First-principles data

Mg-Sc compound MgSc (space group C2/m, monoclinic) | PBEsol | mean distance from Sc to its 12 nearest neighbours 3.197 Å | mean distance from Mg to its 12 nearest neighbours 3.193 Å